Simulation summary

| crystal | symmetry | system | theory | remark | result |
|---|---|---|---|---|---|
| HfPo(10-10) | P6_3/mmc | 9.6 Å thick | hybrid DFT (HSE06) | doubtful: the cells may differ in a second way, such as a distortion that only some of them made, so their differences needn't come from the stated change | work function φ 3.86 eV |
| Ga4InAu3Ca2 | P-4m2 | neutral Ca antisite on the Au site (Ca(Au)) (5-fold site), 30-site supercell, all Δμ = 0 relative to the elemental phases | r2SCAN+D3(BJ)-ATM | - | ΔEf 2.20 eV |